Calculated properties

When C₅Nb₂Ta₃ [C2/m] is calculated with PBE, the energy of formation is -0.64 eV/atom. We ran PBE+D3 on Bi₂BrI [Cm] and found that its energy of formation is -0.70 eV/atom. We ran PBEsol on AlAsIn₃N₃ [P3m1] and found that its energy of formation is -0.11 eV/atom. When Al₂GaNP₂ [P3m1] is calculated with PBE+D3(BJ) (remark: doubtful: it includes the strain energy of another functional's geometry), the energy of formation is -0.42 eV/atom. We ran MACE-MPA-0 (machine-learned potential) on BaHfLa₂O₆ [R32] and found that its energy of formation is -3.15 eV/atom. We ran PBE on AsCu₂Fe₂Sb [P4mm] and found that its energy of formation is 0.00 eV/atom. When F₆K₂MgNi [P4/mmm] is calculated with PBE+U, the energy of formation is -3.12 eV/atom. We ran PBE on SnGeTe2 [R-3m] and found that its energy of formation is -0.18 eV/atom. We ran LDA on BiO₆Sn₂Ti [Fm3̄m] and found that its energy of formation is -1.77 eV/atom. When Ga₂Sn₂Te₅ [P3̄m1] is calculated with PET-OMat-S (machine-learned potential) (remark: doubtful: it includes the strain energy of another functional's geometry), the energy of formation is -0.21 eV/atom. We ran LDA on Al₂B₃GaN₆ [P3m1] and found that its energy of formation is -1.16 eV/atom. When Ni₄P₃S₅ [R3] is calculated with PBEsol, the energy of formation is -0.44 eV/atom. When GeO₆SiSn [P2] is calculated with PW91 (remark: doubtful: it includes the strain energy of another functional's geometry), the energy of formation is -1.84 eV/atom. We ran PBEsol+D3(BJ) on As₃In₅P₂ [Imm2] (remark: doubtful: it includes the strain energy of another functional's geometry) and found that its energy of formation is -0.13 eV/atom. When Ag2PbHfS4 [C2/m] is calculated with PET-OMat-S (machine-learned potential), the energy of formation is -0.69 eV/atom. We ran SevenNet-0 (machine-learned potential) on delafossite copper scandium oxide [R3̄m] and found that its energy of formation is -2.41 eV/atom.